Calculated properties

HISS gives the (100) surface of SrLa2Sn2 [P4/mbm, #127] (13.5 Å thick film) a theoretical band gap of 0.00 eV.
LDA gives ScTiCu4In2 [P4/mmm] a theoretical band gap of 0.00 eV.
HSE06 predicts that the (11-20) surface of Hf4C2AsS [P-6m2, #187] (6.7 Å thick film) has a theoretical band gap of 0.00 eV.
HSE06 gives the (11-20) surface of Y5N [R-3m] (5.2 Å film) a theoretical band gap of 0.00 eV.